Calculated properties

1. Nb2Cu (I4/mcm): DFT (PBEsol) atomic volume 15.7 Å³ per atom